DFT results

| Crystal | Space group | System | Theory | Remark | Fermi contact hyperfine parameter a of ¹¹⁵In [MHz] | Axial hyperfine parameter b for indium-115 (with A∥ = a + 2b) [MHz] |
|---|---|---|---|---|---|---|
| bixbyite indium sesquioxide | Ia-3, No. 206 | indium vacancy adjacent to a tin-on-indium substitution, charge -1, spin 1/2, on the In site with 6 O at a mean 2.18 Å and the In site with 6 O at a mean 2.19 Å, about C1 symmetry, nucleus: In with 6 O at 2.11 to 2.24 Å, 2.23 Å from the atom with the most spin | r2SCAN on HSE06 geometries | this charge is never the stable one; the isotropic part lacks core polarization | -150 | 0.99 |